Simulation summary

wurtzite Al0.67Sc0.33N(0001) capacitor with short-circuited Pt(111) electrodes, 8 cation planes thick, ordered alloy with zigzag chains of the rarer cation, fcc Pt strained to fit the film, abrupt single-domain model, with 1/3 N removed for each outermost cation at its top interface, polarized away from the top interface, at the interface that the polarization points toward
functional: r2SCAN+rVV10
remark: not checked against measurements
number of contacts from film Al to electrode Pt, normalized by interface area: 10.9 per nm²
minimum d(Al–Pt) across the interface (film Al, electrode Pt): 2.52 angstrom
interatomic distance averaged over Al(film)···Pt(electrode) contacts: 2.71 angstrom
number of contacts from film Sc to electrode Pt, normalized by interface area: 14.5 per nm²
minimum d(Sc–Pt) across the interface (film Sc, electrode Pt): 2.70 angstrom
interatomic distance averaged over Sc(film)···Pt(electrode) contacts: 3.13 angstrom